Al4N3P [R3m] | PBEsol | C33 347.6 GPa | C44 47.61 GPa | isotropic Poisson ratio (VRH) 0.298 | calculated Vickers hardness (empirical relation) 10.29 GPa | polycrystalline longitudinal sound velocity 8.851 km s⁻¹ | polycrystalline transverse sound velocity 4.745 km s⁻¹
V2Sn [I4/mmm], +4.5% (001) biaxial strain | mBEEF | mean atomic volume 16.1 Å3/atom
CaPbCu4O6 [Pmm2] | WC (remark: doubtful: it includes the strain energy of another functional's geometry) | E_f -1.07 eV atom⁻¹
Ag4Cu3Al [I4/mmm], +1.2% uniaxial strain along [001] | SevenNet-0 (machine-learned potential) | energy difference ΔE with respect to the unstrained lattice 0.239 meV/atom | uniaxial normal stress (compression negative) 0.423 GPa
PdNi2Al [P4/mmm] | v2-sregTM | density of states N(E) averaged over approximately E_F ± 0.2 eV 0.670 states/eV per atom | average band velocity magnitude at E_F 3.066 10⁵ m/s | spin polarization near E_F -61.31 % | maximum local spin moment 0.380 Bohr magnetons
Ni2Cu4Al7Sn [Pm] | AM05 (remark: doubtful: it includes the strain energy of another functional's geometry) | E_f -0.20 eV atom⁻¹
Co2NiSn [P4/mmm] | HSE06 (remark: doubtful: it relaxed to a cell whose proportions differ from the given one's by over 8%) | B_0 137 GPa
NbSbO5 [P4/nmm] | PBEsol | m_e* 0.44 mₑ